Relaxed structures from a DFT study of these cases:
- a 2-atom In cluster on monolayer MoSe2
- a single In adatom on monolayer MoSe2
- a 3-atom In cluster on monolayer MoSe2
- a 4-atom In cluster on monolayer MoSe2
- a 5-atom In cluster on monolayer MoSe2
- a 6-atom In cluster on monolayer MoSe2

They can include metastable forms and reference structures, such as a clean host or a free molecule. Learned potentials proposed many of the starting structures, and made any amorphous part.

A slab (InMo16Se32, net moment 1 μB), relaxed in r2SCAN+rVV10:
49
Lattice="13.2152 0 0 6.6076 11.4447 0 0 0 21.8" pbc="T T F"
Se 1.657 0.956 2.003
Se 4.961 0.959 2.005
Se 8.258 0.953 1.998
Se 11.562 0.952 1.993
Se 3.308 3.805 1.961
Se 6.601 3.811 2.001
Se 9.907 3.819 1.998
Se 13.222 3.814 2.012
Se 4.954 6.671 2.001
Se 8.262 6.674 1.999
Se 11.565 6.676 1.999
Se 14.877 6.677 2.015
Se 6.609 9.539 2.003
Se 9.916 9.537 2.002
Se 13.209 9.539 1.991
Se 16.521 9.544 1.993
Mo 9.911 0.002 3.655
Mo 13.209 0.006 3.657
Mo 11.543 2.849 3.652
Mo 1.694 2.872 3.654
Mo 4.932 2.875 3.657
Mo 8.258 2.858 3.656
Mo 3.314 5.66 3.651
Mo 6.611 5.718 3.654
Mo 9.914 5.724 3.661
Mo 13.199 5.733 3.663
Mo 8.263 8.581 3.657
Mo 11.568 8.58 3.661
Mo 14.861 8.62 3.653
Mo 18.162 8.591 3.654
Mo 9.916 11.443 3.658
Mo 13.219 11.436 3.656
Se 1.659 0.955 5.31
Se 4.959 0.955 5.314
Se 8.258 0.954 5.312
Se 11.558 0.951 5.315
Se 6.606 3.814 5.313
Se 9.904 3.812 5.314
Se 13.215 3.801 5.304
Se 4.955 6.668 5.304
Se 8.256 6.675 5.315
Se 11.561 6.678 5.328
Se 14.884 6.69 5.303
Se 6.607 9.537 5.308
Se 9.913 9.538 5.315
Se 13.21 9.543 5.326
Se 16.521 9.547 5.313
Se 3.287 3.82 5.37
In 14.382 5.083 7.698

A slab (InMo16Se32, net moment 1 μB), relaxed in r2SCAN+rVV10:
49
Lattice="13.2152 0 0 6.6076 11.4447 0 0 0 21.8" pbc="T T F"
Se 1.675 0.941 1.991
Se 4.964 0.953 1.997
Se 8.263 0.959 1.999
Se 11.584 0.972 2.035
Se 3.308 3.813 1.987
Se 6.603 3.814 2
Se 9.873 3.837 1.969
Se 13.21 3.79 2.034
Se 4.952 6.678 2.002
Se 8.257 6.679 1.999
Se 11.559 6.671 1.999
Se 14.861 6.671 1.996
Se 6.611 9.533 1.987
Se 9.916 9.53 1.997
Se 13.217 9.536 1.999
Se 16.521 9.546 1.996
Mo 6.612 0.003 3.656
Mo 1.71 2.821 3.657
Mo 4.951 2.866 3.655
Mo 8.254 2.865 3.661
Mo 11.458 2.924 3.664
Mo 6.606 5.723 3.656
Mo 9.905 5.724 3.66
Mo 13.207 5.739 3.658
Mo 16.513 5.716 3.654
Mo 8.252 8.583 3.655
Mo 11.563 8.579 3.656
Mo 14.872 8.581 3.653
Mo 18.173 8.591 3.654
Mo 6.673 11.413 3.657
Mo 9.928 11.435 3.657
Mo 16.502 11.443 3.658
Se 1.685 0.935 5.326
Se 11.579 0.942 5.29
Se 4.965 0.953 5.312
Se 8.252 0.951 5.319
Se 3.315 3.817 5.322
Se 6.594 3.817 5.312
Se 13.234 3.81 5.29
Se 4.951 6.678 5.306
Se 8.251 6.685 5.312
Se 11.561 6.684 5.319
Se 14.867 6.679 5.311
Se 6.612 9.525 5.322
Se 9.916 9.529 5.312
Se 13.218 9.536 5.308
Se 16.517 9.537 5.311
Se 9.854 3.848 5.364
In 11.67 2.801 7.564

A slab (InMo16Se32, net moment 1 μB), relaxed in r2SCAN+rVV10:
49
Lattice="13.2152 0 0 6.6076 11.4447 0 0 0 21.8" pbc="T T F"
Se 1.653 0.955 1.999
Se 4.956 0.954 2
Se 8.26 0.954 2
Se 11.562 0.955 1.999
Se 3.312 3.81 1.993
Se 6.608 3.815 2
Se 9.904 3.811 1.993
Se 13.216 3.809 2.008
Se 4.954 6.675 1.999
Se 8.261 6.675 1.999
Se 11.56 6.679 2.01
Se 14.87 6.678 2.011
Se 6.607 9.537 2
Se 9.913 9.537 1.999
Se 13.215 9.548 1.992
Se 16.517 9.537 1.999
Mo 0 -0.001 3.657
Mo 6.608 0.001 3.658
Mo 1.683 2.859 3.657
Mo 4.956 2.861 3.658
Mo 8.259 2.861 3.657
Mo 11.534 2.859 3.657
Mo 3.322 5.696 3.657
Mo 6.607 5.727 3.655
Mo 9.894 5.697 3.658
Mo 13.213 5.718 3.654
Mo 4.956 8.584 3.657
Mo 8.259 8.584 3.657
Mo 11.577 8.614 3.657
Mo 14.853 8.614 3.657
Mo 9.907 11.442 3.655
Mo 16.523 11.442 3.655
Se 1.655 0.95 5.312
Se 11.56 0.95 5.311
Se 4.954 0.953 5.311
Se 8.261 0.954 5.311
Se 3.321 3.804 5.326
Se 6.608 3.816 5.311
Se 9.894 3.805 5.325
Se 13.215 3.795 5.314
Se 4.96 6.675 5.311
Se 8.255 6.675 5.311
Se 11.546 6.686 5.312
Se 14.884 6.686 5.311
Se 6.607 9.537 5.313
Se 9.91 9.542 5.312
Se 16.52 9.541 5.311
Se 13.215 9.558 5.326
In 13.219 5.731 7.596

A slab (InMo16Se32, net moment 0.9 μB), relaxed in PBEsol:
49
Lattice="13.0708 0 0 6.5354 11.3196 0 0 0 21.5617" pbc="T T F"
Se 1.638 0.941 1.926
Se 9.808 3.77 1.943
Se 14.702 6.605 1.944
Se 13.069 9.434 1.943
Se 16.335 9.434 1.943
Se 4.896 0.94 1.953
Se 11.439 0.948 1.971
Se 8.169 0.954 1.954
Se 3.264 3.768 1.955
Se 6.54 3.769 1.953
Se 13.068 3.769 1.971
Se 4.907 6.6 1.952
Se 8.175 6.602 1.953
Se 11.428 6.599 1.954
Se 6.538 9.439 1.955
Se 9.803 9.439 1.953
Mo 0.039 0.012 3.616
Mo 3.252 0.009 3.618
Mo 1.643 2.79 3.616
Mo 4.903 2.824 3.615
Mo 8.183 2.841 3.622
Mo 11.413 2.844 3.635
Mo 9.801 5.643 3.623
Mo 6.542 5.656 3.617
Mo 13.071 5.681 3.614
Mo 16.335 5.666 3.613
Mo 8.175 8.492 3.615
Mo 11.44 8.494 3.613
Mo 14.702 8.491 3.609
Mo 17.965 8.49 3.613
Mo 13.068 11.315 3.613
Mo 16.32 11.309 3.613
Se 1.636 0.942 5.317
Se 4.9 0.939 5.277
Se 8.16 0.942 5.283
Se 11.432 0.912 5.274
Se 3.27 3.77 5.272
Se 6.53 3.772 5.285
Se 9.794 3.778 5.321
Se 13.096 3.792 5.274
Se 4.904 6.602 5.275
Se 8.167 6.608 5.285
Se 11.434 6.612 5.283
Se 14.707 6.615 5.278
Se 6.539 9.433 5.272
Se 9.806 9.436 5.277
Se 13.071 9.433 5.279
Se 16.33 9.425 5.278
In 11.699 2.679 7.565

A slab (InMo16Se32, net moment 1 μB), relaxed in rev-vdW-DF2:
49
Lattice="13.2148 0 0 6.6074 11.4444 0 0 0 21.7994" pbc="T T F"
Se 1.661 0.949 1.961
Se 4.953 0.951 1.984
Se 8.258 0.961 1.985
Se 11.563 0.955 1.997
Se 3.301 3.811 1.986
Se 6.611 3.811 1.985
Se 9.91 3.816 1.961
Se 13.214 3.813 1.996
Se 4.959 6.674 1.985
Se 8.264 6.675 1.985
Se 11.556 6.673 1.985
Se 14.864 6.678 1.978
Se 6.609 9.541 1.986
Se 9.912 9.54 1.984
Se 13.213 9.538 1.98
Se 16.515 9.538 1.978
Mo 0.038 0.009 3.653
Mo 3.296 0.004 3.659
Mo 1.663 2.824 3.654
Mo 4.955 2.855 3.656
Mo 8.276 2.872 3.66
Mo 11.529 2.881 3.662
Mo 6.612 5.72 3.658
Mo 9.91 5.702 3.66
Mo 13.215 5.743 3.655
Mo 16.515 5.728 3.655
Mo 8.264 8.587 3.657
Mo 11.562 8.588 3.656
Mo 14.866 8.584 3.653
Mo 18.164 8.583 3.655
Mo 13.21 11.442 3.656
Mo 16.5 11.434 3.655
Se 11.559 0.934 5.316
Se 4.955 0.951 5.33
Se 8.252 0.954 5.333
Se 3.304 3.811 5.323
Se 6.606 3.814 5.332
Se 13.23 3.828 5.317
Se 4.957 6.675 5.327
Se 8.259 6.678 5.333
Se 11.559 6.682 5.333
Se 14.868 6.685 5.33
Se 6.61 9.539 5.323
Se 9.913 9.539 5.33
Se 13.214 9.537 5.329
Se 16.511 9.531 5.33
Se 1.659 0.95 5.357
Se 9.907 3.817 5.369
In 11.882 2.677 7.719

A slab (In2Mo16Se32, net moment 2 μB), relaxed in r2SCAN+rVV10:
50
Lattice="13.2152 0 0 6.6076 11.4447 0 0 0 21.8" pbc="T T F"
Se 1.657 0.946 2.009
Se 4.964 0.943 1.97
Se 8.259 0.95 1.999
Se 11.565 0.952 1.997
Se 3.316 3.816 2.01
Se 6.6 3.814 2.007
Se 9.907 3.814 1.999
Se 13.208 3.819 1.984
Se 4.96 6.683 1.996
Se 8.257 6.677 2.003
Se 11.561 6.678 1.999
Se 14.867 6.678 1.992
Se 6.608 9.534 1.999
Se 9.911 9.542 2.005
Se 13.217 9.539 2.001
Se 16.522 9.536 1.997
Mo 14.845 2.872 3.644
Mo 3.343 0.014 3.658
Mo 6.599 0.005 3.655
Mo 4.963 2.806 3.655
Mo 8.261 2.855 3.656
Mo 11.564 2.862 3.654
Mo 6.599 5.735 3.661
Mo 9.912 5.721 3.658
Mo 13.215 5.722 3.654
Mo 16.525 5.754 3.654
Mo 4.957 8.584 3.659
Mo 8.252 8.584 3.661
Mo 11.566 8.583 3.657
Mo 14.871 8.58 3.654
Mo 16.523 11.442 3.654
Mo 19.81 11.43 3.659
Se 8.266 0.949 5.315
Se 1.642 0.967 5.301
Se 11.558 0.955 5.314
Se 3.291 3.823 5.297
Se 6.603 3.808 5.315
Se 9.911 3.812 5.313
Se 13.208 3.82 5.315
Se 4.955 6.684 5.324
Se 8.262 6.674 5.32
Se 11.565 6.676 5.313
Se 14.863 6.68 5.315
Se 6.604 9.534 5.323
Se 9.916 9.54 5.315
Se 13.221 9.535 5.314
Se 16.517 9.538 5.315
Se 4.965 0.948 5.365
In 2.95 0.49 7.863
In 4.391 3.316 7.89

A slab (In2Mo16Se32, net moment 2 μB), relaxed in r2SCAN+rVV10:
50
Lattice="13.2152 0 0 6.6076 11.4447 0 0 0 21.8" pbc="T T F"
Se 1.653 0.954 2.003
Se 4.955 0.955 2.003
Se 8.26 0.952 2.001
Se 11.565 0.953 2.001
Se 3.303 3.807 2.004
Se 6.616 3.801 1.976
Se 9.916 3.812 1.996
Se 13.218 3.812 2.001
Se 4.966 6.679 2.007
Se 8.256 6.679 2.001
Se 11.559 6.675 2.002
Se 14.86 6.682 1.987
Se 6.615 9.546 1.994
Se 9.909 9.536 2.005
Se 13.211 9.539 2.001
Se 16.514 9.541 1.991
Mo 6.622 5.677 3.646
Mo 16.497 5.726 3.642
Mo 18.173 8.621 3.649
Mo 0.001 0 3.66
Mo 3.302 -0.001 3.662
Mo 6.607 0 3.659
Mo 1.645 2.852 3.664
Mo 4.977 2.867 3.655
Mo 8.262 2.862 3.653
Mo 11.566 2.859 3.657
Mo 9.91 5.715 3.655
Mo 13.217 5.723 3.657
Mo 8.249 8.594 3.662
Mo 11.563 8.582 3.661
Mo 14.867 8.585 3.656
Mo 16.52 11.439 3.657
Se 1.65 0.95 5.322
Se 4.958 0.958 5.316
Se 8.263 0.952 5.314
Se 11.562 0.954 5.316
Se 3.299 3.829 5.307
Se 6.62 3.811 5.337
Se 9.918 3.812 5.318
Se 13.21 3.816 5.316
Se 4.948 6.686 5.295
Se 8.249 6.671 5.321
Se 11.56 6.672 5.314
Se 14.864 6.68 5.315
Se 6.605 9.543 5.324
Se 9.912 9.535 5.321
Se 13.215 9.537 5.316
Se 16.517 9.538 5.317
In 4.879 3.612 7.87
In 6.029 6.586 7.919

A slab (In2Mo16Se32, net moment 2 μB), relaxed in PBEsol:
50
Lattice="13.0708 0 0 6.5354 11.3196 0 0 0 21.5617" pbc="T T F"
Se 4.907 0.94 1.927
Se 11.44 0.942 1.947
Se 13.066 3.776 1.937
Se 4.906 6.607 1.949
Se 14.706 6.603 1.945
Se 16.343 9.43 1.947
Se 1.64 0.935 1.964
Se 8.168 0.94 1.953
Se 3.279 3.772 1.963
Se 6.529 3.772 1.961
Se 9.8 3.772 1.952
Se 8.165 6.604 1.958
Se 11.435 6.607 1.951
Se 6.536 9.429 1.952
Se 9.801 9.439 1.962
Se 13.072 9.436 1.953
Mo 3.306 0.015 3.622
Mo 6.523 0.007 3.614
Mo 4.906 2.787 3.62
Mo 8.172 2.825 3.616
Mo 11.44 2.83 3.613
Mo 14.687 2.841 3.606
Mo 6.527 5.668 3.622
Mo 9.804 5.659 3.617
Mo 13.071 5.657 3.612
Mo 16.344 5.684 3.615
Mo 4.902 8.489 3.618
Mo 8.16 8.491 3.623
Mo 11.441 8.49 3.617
Mo 14.711 8.487 3.611
Mo 16.344 11.315 3.611
Mo 19.591 11.305 3.618
Se 4.911 0.94 5.331
Se 8.176 0.937 5.279
Se 11.43 0.944 5.279
Se 1.621 0.958 5.27
Se 3.251 3.779 5.269
Se 6.534 3.77 5.286
Se 9.805 3.771 5.279
Se 13.064 3.778 5.28
Se 4.9 6.609 5.292
Se 8.172 6.601 5.286
Se 11.44 6.602 5.279
Se 14.7 6.608 5.278
Se 6.529 9.429 5.29
Se 9.807 9.435 5.285
Se 13.079 9.43 5.279
Se 16.337 9.433 5.279
In 2.933 0.367 7.78
In 4.438 3.138 7.793

A slab (In2Mo16Se32, net moment 2 μB), relaxed in rev-vdW-DF2:
50
Lattice="13.2148 0 0 6.6074 11.4444 0 0 0 21.7994" pbc="T T F"
Se 1.655 0.946 1.991
Se 4.964 0.948 1.952
Se 8.259 0.951 1.985
Se 11.564 0.952 1.981
Se 3.313 3.816 1.991
Se 6.604 3.815 1.99
Se 9.908 3.814 1.985
Se 13.207 3.819 1.969
Se 4.96 6.681 1.979
Se 8.257 6.676 1.989
Se 11.561 6.678 1.984
Se 14.866 6.677 1.978
Se 6.607 9.533 1.983
Se 9.91 9.54 1.989
Se 13.216 9.539 1.986
Se 16.522 9.535 1.982
Mo 14.847 2.873 3.643
Mo 3.344 0.015 3.655
Mo 6.595 0.007 3.654
Mo 4.962 2.816 3.653
Mo 8.261 2.857 3.657
Mo 11.566 2.862 3.655
Mo 6.599 5.73 3.661
Mo 9.912 5.721 3.66
Mo 13.216 5.72 3.655
Mo 16.524 5.748 3.654
Mo 4.956 8.582 3.66
Mo 8.251 8.585 3.662
Mo 11.566 8.582 3.658
Mo 14.872 8.581 3.655
Mo 16.523 11.44 3.655
Mo 19.808 11.429 3.657
Se 8.263 0.949 5.331
Se 1.643 0.967 5.314
Se 11.558 0.954 5.331
Se 3.291 3.819 5.311
Se 6.603 3.809 5.331
Se 9.912 3.812 5.33
Se 13.21 3.818 5.332
Se 4.955 6.681 5.341
Se 8.261 6.674 5.337
Se 11.565 6.675 5.331
Se 14.864 6.679 5.331
Se 6.603 9.534 5.339
Se 9.915 9.543 5.331
Se 13.22 9.536 5.33
Se 16.517 9.537 5.331
Se 4.963 0.951 5.374
In 2.904 0.384 7.918
In 4.421 3.266 7.947

A slab (In3Mo16Se32, net moment 3 μB), relaxed in r2SCAN+rVV10:
51
Lattice="13.2152 0 0 6.6076 11.4447 0 0 0 21.8" pbc="T T F"
Se 1.658 0.952 2.01
Se 4.955 0.954 1.998
Se 8.262 0.956 1.996
Se 11.566 0.954 2.003
Se 3.304 3.818 2.002
Se 6.606 3.813 1.995
Se 9.914 3.813 1.998
Se 13.217 3.813 2.004
Se 4.951 6.679 1.997
Se 8.259 6.677 1.994
Se 11.564 6.673 1.996
Se 14.865 6.672 1.993
Se 6.605 9.536 1.999
Se 9.91 9.537 1.997
Se 13.216 9.538 2.012
Se 16.523 9.54 1.993
Mo 6.606 5.722 3.65
Mo 14.884 8.571 3.647
Mo 6.608 0.019 3.656
Mo 9.907 0.001 3.655
Mo 1.656 2.864 3.662
Mo 4.955 2.864 3.653
Mo 8.26 2.864 3.654
Mo 11.563 2.861 3.659
Mo 9.909 5.72 3.653
Mo 13.213 5.724 3.657
Mo 16.517 5.727 3.656
Mo 4.953 8.582 3.656
Mo 8.254 8.581 3.652
Mo 11.547 8.573 3.654
Mo 6.608 11.439 3.66
Mo 9.922 11.438 3.665
Se 1.656 0.951 5.32
Se 4.961 0.956 5.323
Se 8.263 0.963 5.318
Se 11.564 0.952 5.314
Se 3.306 3.821 5.316
Se 6.61 3.821 5.31
Se 9.909 3.817 5.313
Se 13.216 3.816 5.316
Se 4.96 6.673 5.314
Se 8.255 6.671 5.309
Se 11.556 6.67 5.317
Se 14.865 6.68 5.321
Se 6.605 9.534 5.315
Se 9.911 9.53 5.319
Se 13.21 9.541 5.321
Se 16.515 9.537 5.317
In 14.542 8.816 7.918
In 11.441 10.564 7.949
In 13.035 9.697 10.311

A slab (In3Mo16Se32, net moment 3 μB), relaxed in r2SCAN+rVV10:
51
Lattice="13.2152 0 0 6.6076 11.4447 0 0 0 21.8" pbc="T T F"
Se 1.653 0.954 2
Se 4.957 0.954 1.994
Se 8.261 0.955 1.997
Se 11.563 0.951 2.001
Se 3.305 3.816 1.994
Se 6.612 3.817 1.994
Se 9.914 3.812 1.99
Se 13.217 3.816 1.999
Se 4.957 6.677 1.997
Se 8.258 6.68 1.99
Se 11.565 6.677 2.018
Se 14.866 6.678 2.002
Se 6.605 9.538 2.001
Se 9.913 9.538 1.999
Se 13.216 9.535 2.002
Se 16.512 9.533 2.009
Mo 6.606 0.005 3.649
Mo 4.956 2.861 3.649
Mo 3.308 5.719 3.649
Mo 9.89 5.71 3.646
Mo 0.001 0 3.657
Mo 3.305 0.002 3.655
Mo 9.907 0.001 3.659
Mo 1.654 2.861 3.655
Mo 8.26 2.863 3.652
Mo 11.567 2.861 3.653
Mo 6.609 5.722 3.652
Mo 13.231 5.712 3.663
Mo 4.954 8.579 3.659
Mo 8.261 8.586 3.652
Mo 11.562 8.602 3.663
Mo 14.857 8.578 3.67
Se 1.654 0.955 5.313
Se 4.954 0.961 5.311
Se 8.257 0.959 5.311
Se 11.564 0.953 5.314
Se 3.309 3.809 5.311
Se 6.606 3.814 5.31
Se 9.912 3.814 5.313
Se 13.22 3.806 5.32
Se 4.959 6.671 5.311
Se 8.259 6.678 5.313
Se 11.568 6.679 5.334
Se 14.87 6.669 5.327
Se 6.607 9.538 5.314
Se 9.906 9.546 5.32
Se 13.21 9.543 5.327
Se 16.518 9.536 5.32
In 10.07 5.809 7.94
In 13.088 7.553 7.859
In 11.667 6.715 10.309

A slab (In3Mo16Se32, net moment 3 μB), relaxed in r2SCAN+rVV10:
51
Lattice="13.2152 0 0 6.6076 11.4447 0 0 0 21.8" pbc="T T F"
Se 1.658 0.954 1.999
Se 4.957 0.953 2.002
Se 8.258 0.954 2.004
Se 11.564 0.957 1.996
Se 3.304 3.814 1.996
Se 6.608 3.821 2.005
Se 9.915 3.808 1.994
Se 13.22 3.817 1.997
Se 4.96 6.675 2.001
Se 8.246 6.67 1.999
Se 11.575 6.677 1.989
Se 14.867 6.678 1.999
Se 6.602 9.536 1.998
Se 9.913 9.541 2.006
Se 13.216 9.536 2
Se 16.518 9.534 2.006
Mo 13.212 0.007 3.649
Mo 9.92 5.725 3.631
Mo 3.309 0.012 3.663
Mo 6.603 0 3.659
Mo 9.914 0.002 3.658
Mo 1.653 2.862 3.655
Mo 4.953 2.863 3.656
Mo 8.26 2.863 3.658
Mo 11.567 2.861 3.655
Mo 3.304 5.72 3.651
Mo 6.596 5.723 3.671
Mo 13.22 5.721 3.656
Mo 4.955 8.577 3.663
Mo 8.246 8.576 3.651
Mo 11.57 8.572 3.654
Mo 14.864 8.579 3.66
Se 1.646 0.961 5.313
Se 4.96 0.963 5.321
Se 8.261 0.954 5.314
Se 11.562 0.957 5.316
Se 3.304 3.817 5.314
Se 6.605 3.808 5.319
Se 9.916 3.823 5.305
Se 13.219 3.813 5.312
Se 4.948 6.678 5.329
Se 8.262 6.672 5.316
Se 11.56 6.673 5.318
Se 14.873 6.671 5.316
Se 6.603 9.539 5.315
Se 9.909 9.537 5.309
Se 13.209 9.533 5.321
Se 16.516 9.539 5.316
In 7.392 7.836 7.939
In 10.832 8.433 7.968
In 9.062 8.202 10.328

A slab (In3Mo16Se32, net moment 1 μB), relaxed in r2SCAN+rVV10:
51
Lattice="13.2152 0 0 6.6076 11.4447 0 0 0 21.8" pbc="T T F"
Se 1.647 0.958 1.994
Se 4.947 0.962 2.001
Se 8.271 0.963 1.98
Se 11.566 0.955 2.004
Se 3.303 3.814 2.008
Se 6.603 3.814 2.007
Se 9.912 3.817 2.008
Se 13.216 3.808 1.993
Se 4.952 6.672 2.006
Se 8.257 6.674 2.004
Se 11.563 6.665 1.998
Se 14.87 6.665 2.002
Se 6.609 9.537 2.008
Se 9.901 9.542 1.995
Se 13.216 9.537 1.979
Se 16.533 9.543 1.982
Mo 6.627 0.009 3.629
Mo 11.558 8.585 3.631
Mo 14.884 8.594 3.631
Mo 0.005 0.003 3.662
Mo 3.285 0.002 3.655
Mo 4.951 2.869 3.668
Mo 8.257 2.855 3.659
Mo 11.569 2.864 3.662
Mo 14.863 2.86 3.661
Mo 3.308 5.715 3.668
Mo 6.607 5.722 3.664
Mo 9.905 5.722 3.664
Mo 13.21 5.702 3.656
Mo 8.258 8.579 3.664
Mo 18.165 8.584 3.659
Mo 16.513 11.442 3.652
Se 4.974 0.944 5.308
Se 8.257 0.947 5.316
Se 1.653 0.953 5.329
Se 11.559 0.951 5.317
Se 3.3 3.813 5.33
Se 6.611 3.815 5.321
Se 9.909 3.81 5.319
Se 13.214 3.815 5.33
Se 4.958 6.678 5.322
Se 8.254 6.673 5.324
Se 11.563 6.685 5.319
Se 14.867 6.696 5.31
Se 6.603 9.537 5.318
Se 9.918 9.534 5.322
Se 13.224 9.543 5.279
Se 16.513 9.538 5.316
In 13.276 6.402 7.863
In 10.557 11.18 7.873
In 13.092 9.466 8.068

A slab (In3Mo16Se32, net moment 1 μB), relaxed in r2SCAN+rVV10:
51
Lattice="13.2152 0 0 6.6076 11.4447 0 0 0 21.8" pbc="T T F"
Se 1.651 0.954 2.007
Se 4.941 0.96 1.981
Se 8.259 0.954 1.977
Se 11.573 0.96 1.996
Se 3.3 3.816 2.005
Se 6.596 3.824 1.982
Se 9.921 3.824 2.003
Se 13.22 3.821 1.995
Se 4.955 6.677 2.007
Se 8.265 6.674 2.006
Se 11.565 6.675 2.01
Se 14.864 6.668 1.996
Se 6.611 9.535 2.001
Se 9.916 9.533 2.005
Se 13.212 9.525 2.002
Se 16.518 9.525 1.995
Mo 6.591 0.011 3.629
Mo 8.242 2.87 3.63
Mo 16.521 11.442 3.629
Mo 3.31 0.001 3.659
Mo 4.961 2.858 3.653
Mo 11.583 2.866 3.657
Mo 14.862 2.865 3.663
Mo 6.61 5.716 3.659
Mo 9.916 5.73 3.67
Mo 13.218 5.72 3.665
Mo 16.513 5.724 3.662
Mo 4.961 8.585 3.661
Mo 8.26 8.583 3.661
Mo 11.559 8.576 3.669
Mo 14.874 8.564 3.656
Mo 6.611 11.439 3.662
Se 11.556 0.948 5.318
Se 1.656 0.953 5.318
Se 4.963 0.954 5.316
Se 8.251 0.958 5.279
Se 3.308 3.812 5.318
Se 6.611 3.808 5.316
Se 9.893 3.804 5.311
Se 13.215 3.812 5.333
Se 4.958 6.673 5.318
Se 8.255 6.679 5.319
Se 11.566 6.675 5.332
Se 14.869 6.678 5.332
Se 6.613 9.533 5.323
Se 9.907 9.54 5.319
Se 16.52 9.545 5.319
Se 13.215 9.559 5.31
In 10.943 2.558 7.859
In 14.807 9.28 7.863
In 8.364 0.897 8.072

A slab (In3Mo16Se32, net moment 3 μB), relaxed in r2SCAN+rVV10:
51
Lattice="13.2152 0 0 6.6076 11.4447 0 0 0 21.8" pbc="T T F"
Se 1.659 0.949 2.01
Se 4.954 0.952 1.999
Se 8.261 0.956 1.997
Se 11.566 0.953 2.002
Se 3.302 3.817 1.995
Se 6.607 3.816 1.992
Se 9.912 3.814 1.998
Se 13.216 3.813 2.002
Se 4.953 6.677 1.993
Se 8.259 6.676 1.993
Se 11.562 6.674 1.997
Se 14.865 6.673 1.99
Se 6.605 9.538 1.997
Se 9.912 9.54 2
Se 13.215 9.537 2.016
Se 16.52 9.541 1.99
Mo 4.956 2.868 3.647
Mo 6.608 5.722 3.65
Mo 8.255 8.581 3.648
Mo 14.888 8.573 3.647
Mo 6.61 0.02 3.66
Mo 9.908 0.003 3.656
Mo 1.658 2.862 3.66
Mo 8.259 2.864 3.655
Mo 11.563 2.861 3.658
Mo 9.909 5.722 3.655
Mo 13.211 5.724 3.654
Mo 16.519 5.725 3.652
Mo 11.546 8.572 3.66
Mo 18.168 8.582 3.652
Mo 6.609 11.44 3.661
Mo 9.922 11.439 3.671
Se 1.655 0.953 5.322
Se 4.962 0.959 5.325
Se 8.263 0.964 5.32
Se 11.564 0.953 5.315
Se 3.308 3.821 5.313
Se 6.608 3.82 5.31
Se 9.909 3.816 5.313
Se 13.216 3.814 5.314
Se 4.957 6.675 5.311
Se 8.255 6.673 5.311
Se 11.557 6.667 5.321
Se 14.867 6.676 5.315
Se 6.604 9.531 5.313
Se 9.91 9.53 5.328
Se 13.207 9.541 5.332
Se 16.519 9.536 5.317
In 14.523 8.77 7.917
In 11.587 10.486 7.908
In 13.055 9.684 10.361

A slab (In3Mo16Se32, net moment 3 μB), relaxed in r2SCAN+rVV10:
51
Lattice="13.2152 0 0 6.6076 11.4447 0 0 0 21.8" pbc="T T F"
Se 1.65 0.952 1.997
Se 4.956 0.953 1.992
Se 8.26 0.956 1.997
Se 11.562 0.952 2.002
Se 3.303 3.815 1.992
Se 6.611 3.817 1.994
Se 9.913 3.81 1.99
Se 13.218 3.813 1.996
Se 4.958 6.676 1.997
Se 8.256 6.68 1.99
Se 11.563 6.676 2.016
Se 14.865 6.678 1.998
Se 6.605 9.537 2.002
Se 9.911 9.54 1.996
Se 13.216 9.535 1.998
Se 16.513 9.534 2.008
Mo 6.608 0.005 3.649
Mo 4.955 2.861 3.649
Mo 3.308 5.72 3.649
Mo 9.889 5.71 3.646
Mo -0.001 0 3.658
Mo 3.305 0.003 3.655
Mo 9.907 0.002 3.66
Mo 1.655 2.86 3.655
Mo 8.26 2.864 3.654
Mo 11.569 2.863 3.654
Mo 6.61 5.721 3.654
Mo 13.232 5.711 3.661
Mo 4.955 8.579 3.66
Mo 8.264 8.587 3.654
Mo 11.562 8.604 3.661
Mo 14.858 8.578 3.669
Se 1.654 0.955 5.313
Se 4.957 0.959 5.31
Se 8.256 0.958 5.315
Se 11.562 0.955 5.314
Se 3.308 3.813 5.31
Se 6.603 3.812 5.313
Se 9.911 3.814 5.317
Se 13.223 3.807 5.321
Se 4.957 6.671 5.315
Se 8.259 6.676 5.317
Se 11.57 6.68 5.333
Se 14.869 6.67 5.326
Se 6.608 9.536 5.314
Se 9.908 9.548 5.321
Se 13.211 9.542 5.326
Se 16.517 9.536 5.321
In 10.114 5.836 7.923
In 13.091 7.555 7.878
In 11.664 6.713 10.335

A slab (In3Mo16Se32, net moment 1 μB), relaxed in PBEsol:
51
Lattice="13.0708 0 0 6.5354 11.3196 0 0 0 21.5617" pbc="T T F"
Se 8.18 0.952 1.931
Se 11.438 6.593 1.948
Se 9.794 9.439 1.947
Se 13.07 9.433 1.93
Se 16.351 9.438 1.931
Se 1.631 0.949 1.953
Se 11.442 0.947 1.962
Se 4.893 0.951 1.955
Se 3.261 3.769 1.965
Se 6.529 3.769 1.956
Se 9.806 3.773 1.963
Se 13.074 3.768 1.953
Se 4.895 6.6 1.956
Se 8.167 6.602 1.953
Se 14.707 6.592 1.955
Se 6.537 9.436 1.962
Mo 0.008 0.005 3.625
Mo 6.554 0.005 3.589
Mo 4.896 2.836 3.628
Mo 8.166 2.821 3.617
Mo 11.445 2.835 3.626
Mo 14.7 2.828 3.63
Mo 13.063 5.646 3.618
Mo 3.271 5.652 3.628
Mo 6.533 5.658 3.617
Mo 9.799 5.662 3.621
Mo 8.17 8.486 3.621
Mo 11.434 8.49 3.591
Mo 14.718 8.503 3.589
Mo 17.963 8.491 3.617
Mo 9.787 11.318 3.618
Mo 16.33 11.315 3.611
Se 13.079 9.438 5.246
Se 1.641 0.937 5.306
Se 4.928 0.931 5.274
Se 8.165 0.935 5.283
Se 11.431 0.94 5.283
Se 3.266 3.772 5.299
Se 6.54 3.776 5.283
Se 9.799 3.769 5.284
Se 13.069 3.783 5.307
Se 4.906 6.606 5.283
Se 8.161 6.598 5.285
Se 11.434 6.614 5.288
Se 14.708 6.631 5.274
Se 6.53 9.431 5.283
Se 9.811 9.426 5.289
Se 16.329 9.433 5.283
In 13.14 6.253 7.754
In 10.362 11.088 7.761
In 12.857 9.308 8.039
